Calculated properties

We ran ωB97M-V//ωB97X-D3(BJ) on loss of neutral SiCl3 from Co(SiCl3)(CO)2⁻ to form Co(CO)2⁻ in the gas phase (remark: not checked against measurements; a ground state's spin is unsure; spin-contaminated) and found that its dissociation energy at 0 K is 4.13 eV.
We ran ωB97M-V//ωB97X-D3(BJ) on the gas-phase dissociation InH(NMe2)2⁺ → In(NMe2)2 + H⁺ (remark: not checked against measurements) and found that its dissociation energy at 0 K is 9.33 eV.